Computed values

Formula; Space group; Theory; Result
Cs₂HfO₄; C2/c; the study of doping limits (r2SCAN, against HSE06's band edges); p-type dopability limit above the valence band edge 0.27 eV
ZnCdSeS; I2₁2₁2₁; the study of doping limits (r2SCAN+rVV10, against HSE06's band edges); "p-type dopability limit above the valence band edge -0.26 eV; upper limit of the Fermi level under n-type doping, measured down from the CBM -0.44 eV; larger of the doping-limit offsets EC − E_lim(n) and E_lim(p) − EV -0.26 eV"
Al₃₅Si₂P₃₅; P3m1; the study of doping limits (r2SCAN, against HSE06's band edges); "p-type dopability limit above the valence band edge 1.10 eV; upper limit of the Fermi level under n-type doping, measured down from the CBM 0.37 eV; lesser of the p-type doping limit above EV and the n-type doping limit below EC 0.37 eV"
SnZn₂HgLi₂S₆; P-4; the study of doping limits (r2SCAN, against HSE06's band edges); "p-type dopability limit above the valence band edge 1.41 eV; upper limit of the Fermi level under n-type doping, measured down from the CBM 0.91 eV; lesser of the p-type doping limit above EV and the n-type doping limit below EC 0.91 eV"
GaMg₂NaTe₄; Pmn2₁; the study of doping limits (r2SCAN+rVV10, against HSE06's band edges); "p-type dopability limit above the valence band edge 0.91 eV; upper limit of the Fermi level under n-type doping, measured down from the CBM 1.05 eV; lesser of the p-type doping limit above EV and the n-type doping limit below EC 0.91 eV"
RbNbS2; P63/mmc; the study of doping limits (r2SCAN, against HSE06's band edges); "p-type dopability limit above the valence band edge -2.15 eV; upper limit of the Fermi level under n-type doping, measured down from the CBM 1.95 eV"
BaCsSb; Pnma; the study of doping limits (r2SCAN+rVV10, against HSE06's band edges); "p-type dopability limit above the valence band edge 0.18 eV; upper limit of the Fermi level under n-type doping, measured down from the CBM 0.07 eV"
In₂O₅C; Pbam; the study of doping limits (r2SCAN, against HSE06's band edges); p-type dopability limit above the valence band edge 1.53 eV
CaSr₃Se₄; Cmmm; the study of doping limits (r2SCAN+rVV10, against HSE06's band edges); "p-type dopability limit above the valence band edge -0.54 eV; upper limit of the Fermi level under n-type doping, measured down from the CBM -1.21 eV; larger of the doping-limit offsets EC − E_lim(n) and E_lim(p) − EV -0.54 eV"
AgK₂SbS₃; P2₁3; the study of doping limits (r2SCAN+rVV10, against HSE06's band edges); "p-type dopability limit above the valence band edge 0.64 eV; upper limit of the Fermi level under n-type doping, measured down from the CBM 1.20 eV"
Sn₂K₄GeSi; I-4; the study of doping limits (r2SCAN, against HSE06's band edges); "p-type dopability limit above the valence band edge -0.11 eV; upper limit of the Fermi level under n-type doping, measured down from the CBM -0.20 eV"
Cu₇TaP₄; P-43m; the study of doping limits (r2SCAN, against HSE06's band edges); "p-type dopability limit above the valence band edge -0.46 eV; upper limit of the Fermi level under n-type doping, measured down from the CBM 0.42 eV"
Li3Ga2N3; P3m1; the study of doping limits (r2SCAN, against HSE06's band edges); "p-type dopability limit above the valence band edge 1.82 eV; upper limit of the Fermi level under n-type doping, measured down from the CBM 0.26 eV; lesser of the p-type doping limit above EV and the n-type doping limit below EC 0.26 eV"
B3P; Pa-3; the study of doping limits (r2SCAN, against HSE06's band edges); "p-type dopability limit above the valence band edge 0.22 eV; upper limit of the Fermi level under n-type doping, measured down from the CBM -0.70 eV"
Si13Se2; P-4m2; the study of doping limits (r2SCAN+rVV10, against HSE06's band edges); "p-type dopability limit above the valence band edge -1.01 eV; upper limit of the Fermi level under n-type doping, measured down from the CBM -0.62 eV"
Ba₂Sb₂O₇; Imma; the study of doping limits (r2SCAN, against HSE06's band edges); "p-type dopability limit above the valence band edge 0.95 eV; upper limit of the Fermi level under n-type doping, measured down from the CBM -0.70 eV"